Computed values

r²SCAN+rVV10 run on a single In adatom at a close-packed step of Ir(100) (remark: this method missed its lab check on barriers) finished: hopping barrier on the upper terrace = 0.611 eV, hopping barrier along the step's foot = 0.457 eV, barrier for descending the step by a hop, from its upper edge = 0.856 eV, Ehrlich-Schwoebel barrier by a hop (descent saddle less terrace saddle) = 0.307 eV
RPBE run on lone Nb adatom at a step of V(110) whose edge runs along a close-packed row (remark: the same calculation in r2SCAN+rVV10 missed its lab check on barriers) finished: hopping barrier on the upper terrace = 0.147 eV, barrier for descending the step by a hop, from its upper edge = 1.400 eV, Ehrlich-Schwoebel barrier by a hop (descent saddle less terrace saddle) = 1.362 eV, barrier for descending the step by exchange, from its upper edge = 0.138 eV, Ehrlich-Schwoebel barrier by exchange (descent saddle less terrace saddle) = 0.100 eV
RPBE run on a single W adatom at a B step (with a triangular microfacet) of Ag(111) (remark: the same calculation in r2SCAN+rVV10 missed its lab check on barriers; the adatom is metastable, as it's lower once it enters or rearranges the surface; it may sink or react before it hops) finished: hopping barrier on the upper terrace = 0.017 eV, hopping barrier along the step's foot = 0.205 eV, barrier for descending the step by a hop, from its upper edge = 0.441 eV, Ehrlich-Schwoebel barrier by a hop (descent saddle less terrace saddle) = 0.382 eV, barrier for descending the step by exchange, from its upper edge = 0.002 eV, Ehrlich-Schwoebel barrier by exchange (descent saddle less terrace saddle) = -0.057 eV
r²SCAN+rVV10 run on isolated Bi adatom at the A-type step (square microfacet) of Pt(111) (remark: this method missed its lab check on barriers; the slab's magnetism may be an artefact) finished: hopping barrier on the upper terrace = 0.244 eV, hopping barrier along the step's foot = 0.528 eV, barrier for descending the step by a hop, from its upper edge = 0.564 eV, Ehrlich-Schwoebel barrier by a hop (descent saddle less terrace saddle) = 0.239 eV, barrier for descending the step by exchange, from its upper edge = 0.610 eV, Ehrlich-Schwoebel barrier by exchange (descent saddle less terrace saddle) = 0.285 eV
GGA-PBEsol run on isolated Au adatom at the A-type step (square microfacet) of Rh(111) (remark: the same calculation in r2SCAN+rVV10 missed its lab check on barriers) finished: hopping barrier on the upper terrace = 0.136 eV, hopping barrier along the step's foot = 0.443 eV, barrier for descending the step by a hop, from its upper edge = 0.299 eV, Ehrlich-Schwoebel barrier by a hop (descent saddle less terrace saddle) = 0.145 eV, barrier for descending the step by exchange, from its upper edge = 0.868 eV, Ehrlich-Schwoebel barrier by exchange (descent saddle less terrace saddle) = 0.713 eV
RPBE run on isolated Ta adatom at the A-type step (square microfacet) of Au(111) (remark: the same calculation in r2SCAN+rVV10 missed its lab check on barriers; the adatom is metastable, as it's lower once it enters or rearranges the surface; it may sink or react before it hops) finished: hopping barrier on the upper terrace = 0.000 eV